According to SOGGA, a sheet of Ta2Te2Se (C2/m) (1 layer) has a D(E) averaged from about 0.2 eV below to about 0.2 eV above E_F of 0.478 states/eV per atom.
According to r²SCAN, a neutral hafnium-on-aluminum antisite (site 1 of 2) in HfZr12Al3 (P4/mmm, no. 123) (32-atom supercell) has a D(E) averaged from about 0.4 eV below to about 0.4 eV above E_F of 1.048 states/eV per atom.
At the r²SCAN level, SrAlNbO5 (C2/c, no. 15) shows an E_f of -3.27 eV atom⁻¹.
At the DFT-LDA level, gold substituting for ruthenium (site 3 of 5) in Ru9Ir (P-6m2, no. 187) (2.78% Au doping) (remark: doubtful: the average over energy may be far from the value at the Fermi level itself, and can even change the other way) shows a D(E) averaged from about 0.4 eV below to about 0.4 eV above E_F of 0.869 states/eV per atom.